DFT results

Formula, Case, Functional, Remark, Segregation energy from a substitutional site in bulk CoSi2 (negative if bound) (most stable site) [eV]
Cu substituting for Co at the coincidence interface of Si-terminated CoSi2(111) with bcc Ta(110), "one solute atom per 1.22 nm², matched at 5:8 surface cells, rotated by 24.7°, Ta strained by 0.5% and -1.5%", r2SCAN, "not checked against measurements; an idealized interface, with no sites tried inside the Ta", 0.05
Ru replacing Si at the coincidence-lattice interface between Si-terminated CoSi₂(111) and β-Si₃N₄(0001), "interfacial solute density of one atom per 0.49 nm², 4:1 surface cells in coincidence at 0°, Si₃N₄ side strained by -1.2% and -1.2%", RPBE, "not checked against measurements; an idealized interface, with no sites tried inside the Si3N4; depends on the coverage, as the cell is narrow", -0.37
Ru substituting for Si at the Σ9 (221)[1-10] symmetric tilt grain boundary in fluorite CoSi2, one solute atom per 1.27 nm², RPBE, not checked against measurements; the solute relaxes over 1 Å off that site, -1.26
Ta substituting for Si at the coincidence interface of Si-terminated CoSi2(111) with Ta-terminated WC-type TaN(0001), "one solute atom per 0.86 nm², matched at 7:12 surface cells, rotated by 10.9°, TaN strained by -2.2% and -2.2%", RPBE, "not checked against measurements; an idealized interface, with no sites tried inside the TaN", -0.55